Calculated properties

At the r2SCAN+rVV10 level, one NO molecule in amorphous SiOCN with 11 at.% H (Si40O40N18C10H14 model) (at one cell's bottleneck, in a ring of 9 Si, 2 C, 4 N and 3 O atoms, centred 1.96 Å from the nearest atom of the undisturbed glass, closest contact N to H 2.33 Å) (remark: the glass is a bond-switching model; the search can miss sites where the gas takes an electron or reacts) shows a length of the activated jump of 4.6 angstrom, a maximum displacement of any glass atom between the initial and final states of the hop of 0.5 angstrom, a saddle-point energy of that single hop relative to its higher-energy endpoint (lower-precision settings) of 0.37 eV and an E_TS − E(deeper site) for that single hop at coarser settings of 0.90 eV.
According to CCSD(T)//ωB97X-D3(BJ), dissociative electron attachment to gas-phase BiH3 yielding H⁻ and BiH2 (remark: not checked against measurements) has a thermochemical onset at 0 K of 1.72 eV.
According to rev-vdW-DF2, the reaction B2* → 2 B* on Al-terminated γ-TiAl(110) (remark: not checked against measurements) has a Δ_rE for separately adsorbed species of 0.88 eV.
At the B2GP-PLYP-D3(BJ)//ωB97X-D3(BJ) level, gaseous Hf(NCO)4 (name: tetrakis(isocyanato)hafnium) (remark: not checked against measurements) shows an ionisation energy (vertical) of 10.92 eV, an adiabatic ionization potential of 10.76 eV, a vertical electron affinity EA_v of 0.58 eV, an adiabatic EA of 1.20 eV and a vertical detachment energy (VDE) of the anion of 2.57 eV.
According to RPBE, the vacancy-mediated Ca self-diffusion jump in calcium disilicide (CaSi2) [R-3m, #166] (jump vector (0, 1, 0) in fractional coordinates, jump length 3.87 Å) (remark: not checked against measurements) has a migration energy E_m of 1.10 eV.
According to RPBE//r2SCAN+rVV10, the reaction Sn* + 4 F* + Sn(acac)2(g) → Sn vacancy + SnF3(acac)(g) + SnF(acac)(g) at a top Sn atom (originally bonded to 6 F) on SnF4(001) facet (surface unit cell of 1.65 nm²) (remark: r2SCAN+rVV10 missed its lab check on which materials etch) has a net reaction energy per atom removed of 0.76 eV.
According to optB86b-vdW, a 7-layer stack of BN in Ab Bc Ca Ab Bc Ca Ab stacking (stacking listed bottom to top, anions in uppercase) (remark: not checked against measurements) has a cell parameter a (kept at the isolated-layer value) of 2.510 angstrom, an E_b per interface of 25.72 meV Å⁻², an electrostatic potential jump from the vacuum below to the vacuum above of 871.8 mV and an out-of-plane dipole moment per unit area P_2D (positive upward) of 7.719 pC/m.
According to transition-state theory on ωB97M-V//r2SCAN+rVV10, the reaction Cl* + GeH4 → H* + GeH3Cl on Cl-terminated Si(100)-(2×1), one Cl per surface dimer atom (supercell area 1.18 nm², p_gas = 10 Pa) (remark: r2SCAN+rVV10 missed its lab check on sticking probabilities) has an Arrhenius activation energy E_a with the adsorbed state as initial state, T = 250 °C of 1.67 eV, a base-10 logarithm of the unimolecular rate constant from the adsorbed state in s⁻¹ at 250 °C of -5.2, a log10(k_rev/s⁻¹) at 250 °C of -0.8 and a decadic logarithm of the reaction probability per incident molecule at 250 °C of -18.0.